First-principles data

compound & space group & theory & remark & elastic Debye temperature [K] \\
\hline
ordered PbGe1.5Si1.5 & Pm & PET-OMAD-S (machine-learned potential) & - & 240.2 \\
NaCdP & P63/mmc & PBEsol+D3(BJ) & doubtful: it relaxed to a cell whose proportions differ from the given one's by over 8% & 285.1 \\
barium strontium oxide BaSr2O3 & Immm & DFT-LDA & - & 387.9 \\
indium gallium aluminum antimonide InGaAl2Sb4 & Amm2 & DFT (PBEsol) & - & 245.4 \\